Task: estimate the GGA-PBEsol result for La6As5Se in C2/m.
Answer: density 6.29 g/cm³, energy above competing phases -6 meV/atom and states at Fermi level 0.22 per eV per atom

Q: What does r2SCAN+rVV10 give for CsGaS2-mC16 in C2/c?
A: The density is 3.67 g/cm³, the energy above competing phases is 26 meV/atom and the cohesive energy is 3.75 eV/atom.

Task: estimate the r2SCAN meta-GGA result for AgSbS in Pnma.
Answer: density 5.33 g/cm³, energy above competing phases 39 meV/atom and cohesive energy 2.91 eV/atom

Task: estimate the GGA-PBEsol result for La3CoGe3 in C2/m.
Answer: density 7.15 g/cm³, energy above competing phases 54 meV/atom and states at Fermi level 0.94 per eV per atom

Q: What does r2SCAN meta-GGA give for Er2Os in Pnma?
A: The density is 12.69 g/cm³, the energy above competing phases is 37 meV/atom and the states at Fermi level is 0.30 per eV per atom.

Task: estimate the r2SCAN meta-GGA result for Mn3Ga2Al2 in I4/mmm.
Answer: density 5.95 g/cm³, energy above competing phases 65 meV/atom, cohesive energy 3.42 eV/atom and states at Fermi level 0.34 per eV per atom

Task: estimate the r2SCAN meta-GGA result for LaCu in Cmcm.
Answer: density 6.73 g/cm³ and cohesive energy 4.06 eV/atom

Q: What does r2SCAN meta-GGA give for V8Co in C2/m?
A: The density is 6.72 g/cm³, the energy above competing phases is 14 meV/atom, the cohesive energy is 4.73 eV/atom and the states at Fermi level is 1.05 per eV per atom.

Q: What does r2SCAN meta-GGA give for K2CuSb in Cmcm?
A: The density is 3.37 g/cm³, the energy above competing phases is 14 meV/atom and the cohesive energy is 2.45 eV/atom.

Task: estimate the r2SCAN meta-GGA result for Zr2FeNiSb2 in R3m.
Answer: density 7.93 g/cm³, energy above competing phases -33 meV/atom and cohesive energy 4.98 eV/atom

In the lab, InP (zincblende, F-43m) shows a density of 4.78 g/cm³ and a cohesive energy of 3.36 eV per atom.
Task: estimate the r2SCAN meta-GGA result for wurtzite InP.
Answer: density 4.70 g/cm³, energy above competing phases -277 meV/atom and cohesive energy 3.27 eV/atom

Q: What does r2SCAN meta-GGA give for Ti2NbSn in Fm-3m?
A: The density is 7.15 g/cm³, the energy above competing phases is 66 meV/atom, the cohesive energy is 5.03 eV/atom and the states at Fermi level is 0.84 per eV per atom.

As measured, Bi2ZnB2O7 (Pba2) has a density of 7.036 g/cm³ (orthorhombic, single crystal).
Task: estimate the r2SCAN meta-GGA result for Bi2ZnB2O7 in Pba2.
Answer: density 7.01 g/cm³, energy above competing phases -6 meV/atom and cohesive energy 5.13 eV/atom

Q: What does r2SCAN meta-GGA give for ScMgCo4B4 in I4_1/amd (no spin)?
A: The density is 5.87 g/cm³, the cohesive energy is 5.31 eV/atom and the states at Fermi level is 0.387 per eV per atom.

Q: What does PBE0 give for Ba3La8AuF32 in P1?
A: The density is 5.99 g/cm³ and the energy above competing phases is 54 meV/atom.

Task: estimate the r2SCAN meta-GGA result for Ba5Co5O14 in P-3m1.
Answer: density 6.13 g/cm³, energy above competing phases -3 meV/atom and cohesive energy 5.13 eV/atom

Q: What does r2SCAN meta-GGA give for BaPd4P2 in P4_2/mnm?
A: The density is 8.36 g/cm³, the energy above competing phases is 70 meV/atom, the cohesive energy is 4.31 eV/atom and the states at Fermi level is 0.48 per eV per atom.

When SrZrO3 (orthorhombic-I perovskite, Pnma) is measured, the density is 5.46 g/cm³ (298 K, theoretical density).
Q: What does r2SCAN+rVV10 give for orthorhombic SrZrO3 in Pnma (no spin)?
A: The density is 5.47 g/cm³ and the cohesive energy is 6.95 eV/atom.

Q: What does r2SCAN+U give for Sr8Cu8BrF31 in Cm?
A: The density is 4.50 g/cm³ and the energy above competing phases is 25 meV/atom.

Experiment gives Ni2O3 (phase not stated) a density of 4.83 g/cm³.
Q: What does r2SCAN meta-GGA give for Ni2O3 in R-3?
A: The density is 6.14 g/cm³ and the cohesive energy is 4.65 eV/atom.

Q: What does r2SCAN meta-GGA give for LiCuIn4 in I4/mcm?
A: The density is 7.01 g/cm³, the energy above competing phases is 52 meV/atom, the cohesive energy is 2.63 eV/atom and the states at Fermi level is 0.39 per eV per atom.

Task: estimate the r2SCAN+U result for Ca8La8Mn7Fe8GeO48 in P1.
Answer: density 5.69 g/cm³ and energy above competing phases 6 meV/atom

Task: estimate the r2SCAN+rVV10 result for La10Sn3Sb3 in P-62m.
Answer: density 6.54 g/cm³, energy above competing phases 10 meV/atom, cohesive energy 4.83 eV/atom and states at Fermi level 0.65 per eV per atom

Q: What does r2SCAN+rVV10 give for K2Pt(CN)4 in Pccn?
A: The density is 3.04 g/cm³, the energy above competing phases is 42 meV/atom and the cohesive energy is 5.53 eV/atom.